Formula	System	Method	Remark	Valence band maximum below the vacuum level [eV]
HfSeO	sheet, +2% biaxial strain in its plane	rVV10	doubtful	4.06
Bi2Sb2SeTe5	freestanding sheet	GGA-PBEsol	doubtful	5.32
In3GaSe4	sheet, +4% biaxial strain in its plane	GGA-PBEsol	-	5.77
TiBr2	sheet	HSE	-	4.91